Calculated properties

NbN(100) from a bare start, with 1.3 N per nm² substituted, each by 3 Cl, removal of one surface atom as NbCl(g), surface area of 0.78 nm² per cell by rev-vdW-DF2//r2SCAN+rVV10 (remark: not checked against measurements; an upper bound) -> removal energy (at the easiest site found, with any ligands taken from the surface) 8.38 eV
Co in P6₃/mmc, freestanding 1.7 nm (10-10) film, 16-atomic-layer slab, Co-terminated on both sides with an unrelaxed first interlayer spacing of 0.71 Å by DFT (PBEsol) (remark: this method missed its lab check on elements' work functions) -> work function 4.84 eV
AlN, (V_{N}–Sc_{Al}) defect complex, charge +3, atom: Sc with 4 N at 2.00 to 2.86 Å, part of the defect by r2SCAN ΔSCF (remark: such values missed their lab check, which had only other elements) -> core-level Sc 2p binding-energy shift (relative to Sc on Al's site at charge 0) 2.30 eV, initial-state part of the Sc 2p shift (relative to Sc on Al's site at charge 0) 2.63 eV, final-state (screening) part of the Sc 2p shift (relative to Sc on Al's site at charge 0) -0.33 eV
alpha-Al₂O₃, (Y_{Al}–Mg_{Al}) defect complex, charge 0, spin 1/2, about C1 symmetry, nucleus: Al with 6 O at 1.85 to 1.98 Å, 1.87 Å from the atom with the most spin by DD-PBE0 on HSE06 geometries (remark: the isotropic part lacks core polarization) -> isotropic ²⁷Al hyperfine coupling a -16.8 MHz, axial ²⁷Al hyperfine coupling b (A∥ = a + 2b) 0.87 MHz
amorphous Ga-Zn oxide (Ga:Zn = 2:1), O atom (neighbours Ga at 1.81 Å (which has 4 O), Ga at 1.92 Å (4 O), Zn at 2.05 Å (3 O); 2.45 Å from the defect) at interstitial H (charge -1; as H on metal; nearest metals Zn at 1.6 Å, Ga at 1.9 Å, Ga at 2.9 Å, Ga at 2.9 Å and Ga at 3.0 Å) by r2SCAN ΔSCF (remark: not checked against measurements; a learned potential made the glass; usually not the lowest form at this charge; without the cell's charged background, about 0.2 eV higher per unit of positive charge) -> core-level O 1s binding-energy shift (relative to its element's mean in the defect-free film) -0.85 eV
reaction MoH(Cp)* → MoH* + (Cp)* on Si-terminated Mo5Si3(110) by r2SCAN+rVV10//rev-vdW-DF2 (remark: this method puts whole depositions too far uphill) -> reaction energy (each species adsorbed separately) 2.55 eV
Si, (Oᵢ–In_{Si}) defect complex, overall spin moment 0 μB when the defect charge is +1, 1 μB when it is 0 by HSE06 + one-dimensional multiphonon theory (remark: such values missed their lab check badly, and real capture can be far faster) -> direct multiphonon capture cross-section at 300 K (hole capture at charge 0) 9.3e-15 cm², direct multiphonon capture cross-section at 150 K (hole capture at charge 0) 7.8e-15 cm², direct multiphonon capture cross-section at 450 K (hole capture at charge 0) 8.4e-15 cm², direct multiphonon capture coefficient at 300 K (hole capture at charge 0) 1.4e-07 cm³/s, activation energy of the capture cross-section near 300 K (hole capture at charge 0) 0.00 eV
amorphous In-Ga-Zn-O (In:Ga:Zn = 1:3:6), O atom (bonded to 4 Zn at 1.94 to 2.02 Å), undefected host, quenched structure no. 7 by LAK on r2SCAN geometries (remark: such values missed their lab check; a learned potential made the glass) -> quadrupole coupling C_Q of ¹⁷O 2.16 MHz
amorphous In-Ga-Zn-O (In:Ga:Zn = 1:2:1), O atom (bonded to 2 Ga and 1 Zn; 2.99 Å from the defect) at interstitial H (charge -1; as H on metal; nearest metals Ga at 1.6 Å, Ga at 2.7 Å, Ga at 2.9 Å, Zn at 3.2 Å and Zn at 3.4 Å) by r2SCAN meta-GGA (remark: such values missed their lab check; a learned potential made the glass; usually not the lowest form at this charge) -> quadrupole coupling C_Q of ¹⁷O 4.25 MHz, field-gradient asymmetry η 0.26
a rearranged form of α-cristobalite SiO2(101) with NH2, after adsorbing 3.7 HCl per nm², 1.63 nm² cell by r2SCAN+rVV10 (remark: the surface is metastable, as it has a lower form) -> shift of the vacuum level from the unmodified surface (against the potential deep in the slab) 1.79 eV
Al(CH3CH(CH2)CH3)(dmap) adsorbed on Al-terminated NiAl(100), dmap: 1-dimethylamino-2-propoxide by rev-vdW-DF2 (remark: this method missed its lab check) -> formation energy (against Al(s), CH4(g), H2O(g), NH3(g) and H2(g)) 3.37 eV
AlTi₂N in P6₃/mmc, indium diffusion via vacancies, substitutional on the Al site, paired with V_Al by RPBE on r2SCAN geometries (remark: the same calculation in r2SCAN missed its lab check) -> activation energy of diffusion at a fixed vacancy concentration 0.55 eV